Simulation summary

With PBE+D3(BJ), we obtain for GaInSeS (space group No. 156) an energy of mixing from In2SeS and Ga2SeS in the P-6m2 structure of 23.42 meV/atom.
With revTPSS, we obtain for GaIn$_{3}$Se$_{2}$S$_{2}$ (space group No. 156) (remark: doubtful: it includes the strain energy of another functional's geometry) an energy of mixing from In2SeS and Ga2SeS in the P-6m2 structure of 27.00 meV/atom.